Computed values

Calculations on aqueous-phase oxidation by peroxyacetic acid of the Si-Si bond in silicon modeled as a SiH2(OH)-SiH2SiH3 cluster (3 additional explicit water molecules, 1 M etchant, stepwise oxidation) with PBE0-D3(BJ)/SMD//B3LYP-D4 (remark: this method missed its lab check; the change with temperature is unreliable) yield a log10 of the Eyring rate per bond in s⁻¹ (80 °C, 1 mol/L of etchant) of 0.0.
Calculations on the aqueous oxidation of the Ge-Sn bond of GeH2(OH)-SnH3 (a cluster model of GeSn) by H2O2 (3 further explicit waters, etchant at 1 mol/L, one-step oxidation) with PBE0-D3(BJ)/SMD//B3LYP-D4 (remark: this method missed its lab check; the change with temperature is unreliable; B3LYP-D4 and ωB97M-V disagree, so the saddle may be misplaced) yield a log10 of the Eyring rate per bond in s⁻¹ (80 °C, 1 mol/L of etchant) of -7.4.
Calculations on the Si–O cleavage reaction Si(CH3)(OH)2–OSiH3 + OH⁻ + N(CH3)4⁺ in water (cluster model of low-κ OSG) (3 additional explicit water molecules, 1 M preassociated etchant, associative pathway) with r2SCAN-D4/SMD//B3LYP-D4 (remark: this method missed its lab check; the change with temperature is unreliable) yield a log10 of the Eyring rate per bond in s⁻¹ (80 °C, 1 mol/L of preassociated etchant) of 3.3.
With LC-ωPBE-D3(BJ)/SMD//B3LYP-D4, we obtain for the rupture of the Si–N linkage upon OH⁻ attack on Si(NH2)(OH)2–N(SiH3)2 (a molecular model of silicon nitride) in aqueous media (with 3 extra explicit water molecules and 1 M etchant, via an associative route) (remark: this method missed its lab check; the change with temperature is unreliable; ωB97M-V's Si-N barriers are far below those from measured etch rates) a log10 of the Eyring rate per bond in s⁻¹ (80 °C, 1 mol/L of etchant) of 3.0.
Calculations on HF2⁻-mediated Si–Ge bond scission in the SiGe model cluster SiH3-GeH3 in water (with 3 extra explicit water molecules and 1 M etchant, via an associative route) with DLPNO-CCSD(T)/CBS//B3LYP-D4 plus ωB97M-V/SMD solvation (remark: this method missed its lab check; the change with temperature is unreliable; ωB97M-V's barriers for Ge and SiGe are far above those from measured etch rates) yield a log10 of the Eyring rate per bond in s⁻¹ (80 °C, 1 mol/L of etchant) of -1.0.
With r2SCAN-D4/SMD//B3LYP-D4, we obtain for the aqueous cleavage of the Ge-O bond of Ge(GeH3)3-OH (a cluster model of germanium) by H3PO4 (3 further explicit waters, etchant at 1 mol/L, associative path) (remark: this method missed its lab check; the change with temperature is unreliable; rough, as its top isn't a saddle) a log10 of the Eyring rate per bond in s⁻¹ (80 °C, 1 mol/L of etchant) of 3.2 and a log10 of the Eyring rate per bond in s⁻¹ (160 °C, 1 mol/L of etchant) of 3.2.
With r2SCAN-D4/SMD//B3LYP-D4, we obtain for the aqueous cleavage of the Ge-H bond of GeH(GeH3)2-H (a cluster model of germanium) by F⁻ (1 further explicit water, etchant at 1 mol/L, direct path with no adduct) (remark: this method missed its lab check; the change with temperature is unreliable; with so few waters the separated reactants lie too high, so the etchant seems too reactive; ωB97M-V's barriers for Ge and SiGe are far above those from measured etch rates) a log10 of the Eyring rate per bond in s⁻¹ (80 °C, 1 mol/L of etchant) of -8.2.
With PBE0-D3(BJ)/SMD//B3LYP-D4, we obtain for hydrolytic cleavage of the silicon–carbon bond in Si(OH)3-CH2SiH3 (a molecular model for SiC or SiCO) by H3O⁺ in aqueous acid (no further explicit waters, etchant at 1 mol/L, direct path with no adduct) (remark: this method missed its lab check; the change with temperature is unreliable; with so few waters the separated reactants lie too high, so the etchant seems too reactive) a log10 of the Eyring rate per bond in s⁻¹ (80 °C, 1 mol/L of etchant) of -5.0 and a log10 of the Eyring rate per bond in s⁻¹ (160 °C, 1 mol/L of etchant) of -2.0.